MgAuCu2 (I4/mmm) was studied in MACE-MPA-0 (machine-learned potential) (remark: without LO-TO splitting), where its highest optical phonon frequency at Γ equals 270 cm^-1.